Computed values

[r2SCAN] tetragonal BeZnGe₂As₄ [I-4], at 600 K: median mean free path of heat-carrying phonons = 140 nm, median group speed of heat-conducting phonon modes = 2.6 km s⁻¹, median relaxation time τ of the heat carriers = 44 ps
[r2SCAN] TiFeRuSn [F-43m], at 300 K: κph = 16 W m-1 K-1, lattice thermal conductivity κl in the absence of isotopic disorder = 17 W m-1 K-1, κL at 100 nm grain size = 10 W m-1 K-1, lattice thermal diffusivity (D_lat) = 6.0 mm²/s, CV/V = 2.62 MJ/(m³ K), heat-capacity-weighted anharmonic phonon linewidth as a percentage of frequency = 0.34